formula & symmetry & system & functional & remark & result \\
\hline
free-standing (100) slab of tetragonal (P42/nmc) HfO2 with 8 cation layers & - & indexed on a 3.6 × 3.6 × 5.2 Å cell, with 1 × (O replaced by 2 Cl) on each face per 37 Å² cell & one-shot HSE06 on r2SCAN+rVV10 orbitals and geometries & this method missed its lab check; it may have no barrier to the lower form; only metastable; the k-mesh can miss a band edge & IE from the bulk valence band edge (two-face mean) 9.88 eV \\
cubic BAs & F-43m, No. 216 & B vacancy, charge -3 & r²SCAN & such values missed their lab check, which had only other elements & mean initial-state B 1s binding energy shift of 12 atoms at 3.4 Å from the defect centre, relative to the pristine crystal -1.29 eV \\
amorphous oxide with a metal composition of In:Ga:Zn = 4:2:3 & - & O atom (neighbours Zn at 1.98 Å (which has 4 O), In at 2.06 Å (4 O), In at 2.18 Å (6 O), In at 2.20 Å (6 O); 3.22 Å from the defect) at an O vacancy (charge +1; the missing O was bonded to 3 In and 1 Zn; nearest metals Zn at 2.0 Å, In at 2.1 Å, In at 2.5 Å, In at 3.0 Å and Zn at 3.6 Å) & HSE06 on r2SCAN geometries & a learned potential made the glass; it may ionize in a larger cell; this form is never the stable one in HSE06 & atomic s spin population ρs in the PAW sphere 0.005 electrons; l = 1 projected spin population in the atom's PAW augmentation sphere 0.035 electrons \\
amorphous Si3N4 with 4.3 NH2 and 4.3 NH per nm² & - & reaction N-H* + AlCl3 → N-AlCl2* + HCl, 1.16 nm² cell & rev-vdW-DF2//r2SCAN+rVV10 & not checked against measurements; its edge-sharing tetrahedra may be unusually reactive; one patch of a glass that a learned potential made; the slab has a lower form & reaction energy between isolated reactants and isolated products -0.93 eV \\
O-doped InAs (F-43m, 5.6×10²⁰ cm⁻³, 3.12% of As sites substituted) & - & periodic array of neutral dopants, at the undoped r2SCAN+rVV10 lattice, no spin-orbit coupling & HSE06 on r2SCAN geometries & not checked against measurements & calculated band gap Eg of the undoped host 0.385 eV \\
Al-doped rutile TiO2 with 2 Al replacing Ti and 1 O vacancy per 16 formula units & - & lowest arrangement found, stress-free, space group Fmm2, the ideal rutile cell's axes a ≤ b & r2SCAN+rVV10 & not checked against measurements; functionals disagree on whether it's polar; the cell is polar, so this may be a frozen ferroelectric's response; undoped rutile TiO2 comes out much too soft; includes local shifts around the defects & P_ion (formal charges) 7.5 μC/cm² \\
substitutional boron on an tantalum site in a-Ta50Si20N30 & - & mean over sites & RPBE on r2SCAN geometries & not checked against measurements; a learned potential made the glass; some hops differ from the host atom's; sites were chosen for an easy hop of the host's atom & binding energy with an adjacent tantalum vacancy, positive when binding is favorable -0.10 eV; activation energy of the vacancy hop relative to that of Ta itself (difference in barriers minus vacancy binding) -0.70 eV \\
aqueous [HfF2(OH)4]²⁻ & - & octahedral, singlet & B3LYP-D4/C-PCM with no outer waters & - & harmonic wavenumber of the highest-frequency mode 3841 cm⁻¹ \\
AlN(10-10), with one NH2 on each top Al and one H on each top N & - & Al atom (in CH5AlN; bonded to N and C, and to 2 N of the surface) of the adsorbed product of the step N-AlMe2* + NH3 → N-AlMe(NH2)* + CH4 (earlier: AlMe3 monomer binds at N-H and loses Me as CH4), coverage 1.08 per nm² & r2SCAN ΔSCF on r2SCAN+rVV10 geometries & its lab check passed, but had no case like this; the product may have lower forms & XPS chemical shift of Al 2p3/2 from the substrate component -0.10 eV; Al 2p3/2 initial-state shift vs. the substrate line -0.52 eV; ΔBE_final(Al 2p3/2) vs. substrate peak 0.42 eV \\
gas-phase dissociative electron attachment e⁻ + SiH3(dmp) → SiH3 + dmp⁻ & - & dmp: 3-dimethylaminopropyl & r2SCAN-D4//ωB97X-D3(BJ) & not checked against measurements & 0 K thermochemical limit for the reaction 3.44 eV \\
Ga2O3 in the amorphous phase & - & Ga atom (with a share of the trapped electrons; neighbours O at 1.85, 1.92 and 1.97 Å; nearest metal Ga at 2.41 Å; 2.47 Å from the defect) at interstitial H (charge -1; as a hydroxyl; nearest metals Ga at 2.4 Å, Ga at 2.5 Å, Ga at 2.5 Å, Ga at 2.6 Å and Ga at 2.9 Å) & HSE06 ΔSCF on r2SCAN geometries & not checked against measurements; a learned potential made the glass; metals trap two of the electrons, and in HSE06 such forms are almost never as stable as charge +1; without the cell's charged background, about 0.2 eV higher per unit of positive charge & Ga 2p XPS binding energy shift vs. the mean over Ga atoms in the defect-free film -0.27 eV \\
Si & Fd-3m, No. 227 & ordered alloy with boron at a site fraction x = 1/32 on the silicon sublattice, neutral Si31B cell of symmetry I-43m, in shear on (111) along [11-2], other stresses relaxed & r²SCAN & - & change in volume when sheared to 21% strain -1.4 %; change in volume when sheared to 24.5% strain -2.1 %; change in volume when sheared to 28% strain -2.8 %; change in volume when sheared to 31.5% strain -3.6 %; change in volume when sheared to 35% strain -4.6 % \\
the second transition state in the aqueous cleavage of the Zn-O bond of Zn(OH)(H2O)2-OIn(OH)2(H2O) (a cluster model of an oxide of In, Ga, Zn or Sn, such as IGZO or ITO) by HCl & - & 3 further explicit waters, etchant at 1 mol/L, its parts already together, a path on which the metal first binds the new group; at this point: Zn-O breaks & ωB97M-V/SMD//B3LYP-D4 & - & IAO charge on the central Zn atom 1.52 e; IAO charge on the leaving O -0.94 e \\
gas-phase reaction InCl2I → InClI + Cl & - & - & PBE0-D3(BJ) & not checked against measurements & bond-breaking enthalpy at 298 K 348.1 kJ/mol; ΔS_rxn at 298 K and 1 bar 139 J/(mol K) \\
clean W(110) & - & surface W atom (bonded to 10 W, and to S and F of the adsorbate; level with the adsorbate-free surface's top heavy atom) beside reacted SF6 (split into FS (on W) and 5 × F (on W)), coverage 0.88 per nm² & r2SCAN+rVV10 & other products may be lower & smallest bond length d(W–W) 2.68 Å; maximum W–W bond length 3.18 Å; surface–adsorbate W–S bond length 2.41 Å; surface–adsorbate W–F bond length 2.43 Å \\
pre-reaction complex for the gas-phase reaction MoOCl4 + Si(OH)(CH3)(OSiH3)2 → MoO(OSi(CH3)(OSiH3)2)Cl3 + HCl & - & singlet; second reactant: a molecular model of a silanol beside a methyl; surface modeled: a low-k organosilicate & ωB97X-D3(BJ) & - & distance between the Mo and Cl atoms whose bond is broken in the reaction 2.30 Å; Mayer bond order of the reaction's scissile Mo–Cl bond 1.04; distance between the H and O atoms whose bond is broken in the reaction 0.97 Å; Mayer bond order of the reaction's scissile H–O bond 0.89; Mo–O separation for the bond created by the reaction 2.39 Å; molybdenum-oxygen bond order from Mayer analysis for the bond that the reaction forms 0.21 \\
freestanding (01-12)-oriented α-Al2O3 (corundum structure, R-3c) film 8 cation layers thick & - & indexed on a 4.8 × 4.8 × 13.0 Å cell, at -2% biaxial strain, bare & r2SCAN+rVV10 & not checked against measurements & σxx of the identically strained bulk (x ∥ 4.66 Å in-plane lattice vector, tensile > 0) -10.51 GPa; in-plane stress perpendicular to the 4.66 Å cell edge in the bulk crystal at the same strain (tensile positive) -10.69 GPa; absolute value of the bulk shear stress τxy at the film's strain (x along the 4.66 Å lattice vector, z along the film normal) 0.01 GPa; diagonal component of the surface stress tensor along the 4.66 Å cell edge (tension positive) 0.17 N/m; surface stress perpendicular to the 4.66 Å cell edge (tensile positive) 1.25 N/m; surface shear stress magnitude along the 4.66 Å cell vector 0.00 N/m \\
reaction Pt(MeCp)(CH3)3* → Pt(MeCp)(CH2)(CH3)2* + H* on Pt(111) & - & - & harmonic transition-state theory on optB88-vdW//rev-vdW-DF2 & the same calculation in rev-vdW-DF2 missed its lab check on barriers & log10(k1/s⁻¹), forward step, T = 200 °C 4.4; log10(k1/s⁻¹), forward step, T = 300 °C 5.9; log10(k1/s⁻¹), forward step, T = 400 °C 6.9; log10 of the reverse rate coefficient in s⁻¹ per surface site at 300 °C, for unit coverages of the reacting species -5.3; log10 of the reactive sticking coefficient at 300 °C -0.3 \\
wurtzite Ga0.75Sc0.25N doped with 4.17% In on the cation sites & - & stress-free, one quasi-random Ga34Sc12In2N48 cell & HSE & not checked against measurements & longitudinal wave velocity along the c axis at constant electric displacement 7.30 km/s \\
the aqueous cleavage of the Si-O bond of Si(OSiH3)(OH)2-OSiH3 (a cluster model of SiO2) by water (helped by F⁻) & - & 3 further explicit waters, etchant at 1 mol/L, associative path & LC-ωPBE-D3(BJ)/SMD//B3LYP-D4 & this method missed its lab check & G_rel of the 3rd intermediate (adduct, T = 25 °C, zero at isolated reactants) 71.2 kJ/mol; TS4 Gibbs energy ΔG referenced to the separate reactants at 25 °C (Si–O bond rupture) 76.5 kJ/mol; ΔG of the product complex vs. separated reactants (25 °C) 23.3 kJ/mol \\
NiSi2 & Fm-3m, No. 225 & isolated [110] wire in vacuum, 1.02 nm in diameter,, 24 atoms per repeat, as Ni8Si16 & RPBE on rescaled r2SCAN geometries & - & electronic density of states at the Fermi energy, N(EF) 0.269 states/(eV atom) \\
low quartz (SiO2) & - & Pb-for-Si substitution, charge +1, spin 1/2, about C1 symmetry, nucleus: Si with 4 O at 1.60 to 1.64 Å, 3.35 Å from the atom with the most spin & PBEsol on HSE06 geometries & HSE06, which gave the structure, may spread the hole too far & spin density integrated over the atom's Voronoi cell -0.001 electrons \\
the asymmetric 90° grain boundary (-7 -4 5)/(1 -2 1) in θ-CuAl2 & - & - & r²SCAN & - & largest interstitial void radius (void center to nearest nucleus) 2.24 Å \\
gas-phase ion-pair formation e⁻ + toluene → Ph⁺ + CH3⁻ + e⁻ & - & - & B2GP-PLYP-D3(BJ)//ωB97X-D3(BJ) & not checked against measurements & 0 K thermochemical limit for the reaction 12.56 eV \\